[PBE] Cd2HgZn2Se5 in Cm (remark: doubtful: the gap is so narrow that the bands may be inverted): effective mass of electrons = 0.04 m0
[r²SCAN+rVV10] ordered AlP₀.₅As₀.₂₅Sb₀.₂₅ in R3m, (112̄0) facet, 6.0-Å-thick slab: electron affinity (EA) = 5.01 eV